DFT results

monoclinic GeSiO$_4$ [P2$_1$/c], (001) slab, 9.4 Å thick film by PBE → surface energy 1.41 J/m²
orthorhombic CoMnCTe [Pmn2$_1$], (100) slab, 4.4 Å thick film by SevenNet-l3i5 (machine-learned potential) → surface energy 1.19 J/m²
trigonal ZrTiNbN$_3$ [P3m1], (11$\bar{2}$0) slab, 4.6 Å thick film by PBEsol → surface energy 2.79 J/m²
γ-TiCu [P4/nmm], (100) slab, 7.7 Å thick film by EAM (force field) → surface energy 1.69 J/m²
delta-WN [P-6m2], (11-20) surface, 5.7 Å film by PBE (remark: doubtful: it includes the strain energy of another functional's geometry) → surface energy 1.71 J/m²
Ni2GeSi [Pmc21], (010) surface, 11.2 Å film by LDA → surface energy 2.38 J/m²
GeZrO4 [Cmmm], (100) surface, 13.2 Å film by r2SCAN (remark: doubtful: it includes the strain energy of another functional's geometry) → surface energy 1.02 J/m²
beta-Si$_3$N$_4$, (0001) slab, 7.3 Å thick film by r2SCAN (remark: doubtful: it includes the strain energy of another functional's geometry) → surface energy 3.00 J/m² [experiment: Si3N4 (phase not stated): mean surface energy = 1.8 J/m² (clean powder surface)]
rhombohedral TiNiSi$_4$ [R$\bar{3}$m], (11$\bar{2}$0) slab, 5.5 Å thick film by PBE → surface energy 1.46 J/m²
rhombohedral Cs$_2$O [R$\bar{3}$m], (11$\bar{2}$0) slab, 10.7 Å thick film by PET-OMat-S+D3(BJ) (machine-learned potential) → surface energy 0.28 J/m²
tetragonal CoPdNi [I4mm], (110) slab, 5.5 Å thick film by PBEsol → surface energy 2.28 J/m²
NiCu [P-6m2], (11-20) surface, 7.4 Å film by LDA (remark: doubtful: it includes the strain energy of another functional's geometry) → surface energy 2.57 J/m²
hexagonal In [P6$_3$/mmc], (0001) slab, 5.5 Å thick film by PBE → surface energy 0.33 J/m² [experiment: In (I4/mmm): mean surface energy = 0.63 J/m² (generally measured just below melting point)]
B1 BaO, (001) slab, 16.8 Å thick film by rev-vdW-DF2 (remark: doubtful: it includes the strain energy of another functional's geometry) → surface energy 0.47 J/m²
antifluorite Mg$_2$Pb, (111) slab, 8.0 Å thick film by PW91 (remark: doubtful: it includes the strain energy of another functional's geometry) → surface energy 0.39 J/m²
CoAg2Sn2 [P-6m2], (11-20) surface, 6.6 Å film by PBE (remark: doubtful: it includes the strain energy of another functional's geometry) → surface energy 0.78 J/m²
trigonal Cu$_2$GaAlO$_4$ [P$\bar{3}$m1], (11$\bar{2}$0) slab, 7.3 Å thick film by PBEsol → surface energy 1.26 J/m²
tetragonal HfZrN$_2$ [P4/mmm], (110) slab, 9.0 Å thick film by LDA (remark: doubtful: it includes the strain energy of another functional's geometry) → surface energy 1.87 J/m²
tetragonal MoGeSi [I4mm], (110) slab, 9.2 Å thick film by SevenNet-l3i5 (machine-learned potential) → surface energy 1.34 J/m²
orthorhombic Hf$_2$TiC$_3$ [Immm], (001) slab, 19.1 Å thick film by PBE (remark: doubtful: it includes the strain energy of another functional's geometry) → surface energy 3.61 J/m²
zircon ThGeO$_4$, (100) slab, 10.9 Å thick film by PBEsol → surface energy 0.78 J/m²
monoclinic CoGe, (100) slab, 11.6 Å thick film by PBEsol (remark: doubtful: it includes the strain energy of another functional's geometry) → surface energy 2.08 J/m²
hexagonal TaNbC$_2$ [P$\bar{6}$m2], (11$\bar{2}$0) slab, 6.1 Å thick film by PBEsol → surface energy 2.77 J/m²
orthorhombic NbMo$_2$ [Fmmm], (010) slab, 4.5 Å thick film by PBE (remark: doubtful: it includes the strain energy of another functional's geometry) → surface energy 2.55 J/m²
monoclinic Rb$_4$PdPtC$_4$ [C2/m], (010) slab, 8.0 Å thick film by r2SCAN (remark: doubtful: it includes the strain energy of another functional's geometry) → surface energy 0.41 J/m²
cubic AuCd$_3$ [Pm$\bar{3}$m], (111) slab, 9.8 Å thick film by PBEsol → surface energy 0.53 J/m²
Sc2CN [P4/mmm], (110) surface, 11.5 Å film by PBEsol (remark: doubtful: it includes the strain energy of another functional's geometry) → surface energy 1.42 J/m²
monoclinic KCu$_3$S$_2$ [C2/m], (100) slab, 13.2 Å thick film by LAK (remark: doubtful: it includes the strain energy of another functional's geometry) → surface energy 0.43 J/m²
CSi2N4 [P21/m], (010) surface, 6.9 Å film by r2SCAN (remark: doubtful: the cell isn't fully relaxed) → surface energy 1.92 J/m²
rhombohedral InScO$_3$ [R3c], (11$\bar{2}$0) slab, 5.4 Å thick film by r2SCAN (remark: doubtful: it includes the strain energy of another functional's geometry) → surface energy 1.41 J/m²
trigonal SrCd$_2$As$_2$ [P$\bar{3}$m1], (10$\bar{1}$1) slab, 3.4 Å thick film by PBEsol → surface energy 0.53 J/m²
PbCrO4 [Cmmm], (010) surface, 6.7 Å film by PBEsol → surface energy 0.50 J/m²